Calculated properties

rev-vdW-DF2 run on orthorhombic titanium iron ruthenium silicide (Ti3FeRu5Si3) in Imm2 finished: energy of mixing ΔE_mix (reference states: TiFe2Si and TiRu2Si, both in space group Fm-3m) = 17.64 meV/atom